Computed values

According to r2SCAN+rVV10, TaCl5 adsorbed on amorphous HfO2 with 6.7 F per nm² (coverage 0.84 per nm², intact) (remark: one small patch, and a learned potential made the glass; the surface is metastable, as it has a lower form) has an E_def(surface) of 0.78 eV, an energy cost of distorting the adsorbate from its free geometry to its adsorbed geometry of 0.72 eV, an adsorbate-slab interaction energy, excluding deformation energies of -3.51 eV, an E_ads,nl (nonlocal dispersion part of the adsorption energy) of -0.61 eV, an adsorption-induced change in zero-point energy of 0.03 eV and a highest harmonic vibrational frequency of the adsorbate of 462 1/cm.
At the r2SCAN+rVV10 level, trifluoroacetylacetone (enol) adsorbed on bare monoclinic ZrO2(-111) (coverage 0.75 per nm², intact) (remark: at best metastable, as a reacted form is lower in r2SCAN+rVV10) shows an E_def(surface) of 1.70 eV, an energy cost of distorting the adsorbate from its free geometry to its adsorbed geometry of 2.45 eV, an adsorbate-slab interaction energy, excluding deformation energies of -6.45 eV and an E_ads,nl (nonlocal dispersion part of the adsorption energy) of -0.66 eV.